freestanding (-111)-oriented monoclinic Hf0.5Zr0.5O2 (P21/c) thin film with a thickness of 5 cation layers, alternating planes of hafnium and zirconium, uptake of 4 HF per 44 Å² cell on each face; r2SCAN+rVV10 (remark: not checked against measurements; sensitive to the arrangement of H; the k-mesh can miss a band edge); electron affinity (from the bulk band edge, face with the higher vacuum level): 2.52 eV; electron affinity (from the bulk band edge, face with the lower vacuum level): 2.42 eV
free-standing HfO2 slab (parent phase: polar orthorhombic Pca21, orientation: (101), cation layers: 6), polar axis ∥ c, H2O adsorbed on both sides (3 per side per 36 Å² cell), the positive side losing 1 H⁺ per cell to the negative side; one-shot HSE06 on r2SCAN+rVV10 orbitals and geometries (remark: not checked against measurements; sensitive to the arrangement of H; the k-mesh can miss a band edge); electron affinity (from the bulk band edge, polarization's positive face): -0.02 eV; electron affinity (from the bulk band edge, polarization's negative face): 0.17 eV
free-standing ZrO2 slab (parent phase: polar orthorhombic Pca21, orientation: (011), cation layers: 8), c as polar axis, N and F replacing O on the (+) and (−) surfaces respectively, 1 each per 38 Å² cell; one-shot HSE06 on r2SCAN+rVV10 orbitals and geometries (remark: not checked against measurements; the k-mesh can miss a band edge); electron affinity (from the bulk band edge, polarization's positive face): 1.57 eV; electron affinity (from the bulk band edge, polarization's negative face): 1.59 eV
6-cation-layer brookite TiO2(100) slab in vacuum, top and bottom surfaces each with 1 H2O added per 28 Å², Miller indices of the 9.2 × 5.4 × 5.1 Å cell; one-shot HSE06 on r2SCAN+rVV10 orbitals and geometries (remark: not checked against measurements; sensitive to the arrangement of H; one-shot gaps come out too wide in this compound; the k-mesh can miss a band edge); electron affinity (mean of both faces): 3.95 eV; computed band gap (counting any surface states): 4.25 eV